Simulation summary

[HSE06 ΔSCF] SiO2 on Si(001), Si atom (bonded to 4 O at 1.61 to 1.63 Å; 3.0 Å from the defect's centre; 5.3 Å into the amorphous SiO2 from the interface) at a Si dangling bond (backed by three O) (charge 0; spin moment 1 μB; 3.1 Å into the amorphous SiO2 from the interface) in a stack (remark: atoms' shifts narrowly missed their lab check; one small model of the interface; the mean of any spin-split line; the frozen core made Si's shifts 12% too large in test molecules; includes this model's interface dipole): silicon 2p core-electron binding energy relative to its average inside the Si with the defect absent = 4.11 eV